We ran HISS on the (11-20) surface of BaVF6 [R-3m] (11.1 Å film) and found that its net magnetic moment is 0.12 μB per atom.

We ran OFR2 on H substituting for O in Sc3SnO [Pm-3m] (1 in 8) (remark: doubtful: it includes the strain energy of another functional's geometry) and found that its substitution energy is 4.58 eV.

We ran hybrid DFT (HSE06) on a neutral cobalt-on-iron antisite (6-fold site) in rhombohedral Co2Fe [R3m, rhombohedral] (calculated in a cell of 24 atoms) and found that its density of states within about 0.4 eV of the Fermi level is 0.332 states/eV per atom, its spin polarisation near the Fermi level is -41.81 %, its net spin moment of the cell is 53.53 μB and its largest spin moment on one atom is 3.276 μB.

We ran DFT (PBEsol) on the (010) facet of monoclinic C4Mo2NbTi [C2/m, monoclinic] (6.1 Å thick film) and found that its surface energy is 3.16 J/m².